KNa3FeO5 (P-1) | r2SCAN+U | calculated E$_g$ (direct): 0.95 eV